With r²SCAN, we obtain for S at a substitutional site in α-Ge (at the experimental lattice parameters, charge state 0) a mean Bader charge on 3 Ge atoms at 2.4 Å from the defect centre of 0.26 e, a Bader charge of one Ge atom 2.7 Å from the defect center of 0.01 e, a mean Bader charge on 3 Ge atoms at 3.7 Å from the defect centre of 0.02 e, a mean Bader charge on 3 Ge atoms at 4.0 Å from the defect centre of 0.00 e, a mean Bader charge on 3 Ge atoms at 4.3 Å from the defect centre of 0.01 e and a mean Bader charge on 3 Ge atoms at 4.4 Å from the defect centre of -0.01 e.